* a shorted capacitor of polar (Pca21) Hf0.5Zr0.5O2 (001) between Ti-ended TiN(111) electrodes, 8 cation planes thick, ordered alloy, rock-salt TiN strained to fit the film, single domain, polarization counted from cubic fluorite, with Si in place of all the outermost cations at its top interface, at the top electrode: PBEsol with a finer k-mesh on r²SCAN+rVV10 geometries (remark: the same calculation in r2SCAN+rVV10 missed its lab check; an interface reacted; includes any change in the interface's bonding) change in the electron barrier on polarization switching (pointing away from the electrode minus toward it) 1.06 eV